[PdCl3(OH)]²⁻(aq), singlet with a square-planar ligand arrangement | B3LYP-D4/C-PCM with no outer waters | highest harmonic frequency: 3759 1/cm
[Fe(C3H3O4)(H2O)5]2+ cation in aqueous media, octahedral, sextet, ligand bound by 1 carboxyl O, protonated at carboxyl O; ligand, in any protonation state: malonate | B3LYP-D4/C-PCM with no outer waters | highest harmonic frequency: 3800 1/cm
[Hf(C5H7O2)(OH)3(H2O)] (solvent: water), distorted octahedral, singlet, ligand bound by 2 carbonyl O; ligand, in any protonation state: acetylacetonate | B3LYP-D4/C-PCM with no outer waters | highest harmonic frequency: 3849 1/cm
[Bi(C6H5N3)(H2O)8]³⁺ complex in water, tricapped trigonal prismatic, singlet, ligand bound by 1 ring N, protonated at ring N; ligand, in any protonation state: benzotriazole | B3LYP-D4/C-PCM with no outer waters | highest harmonic frequency: 3828 1/cm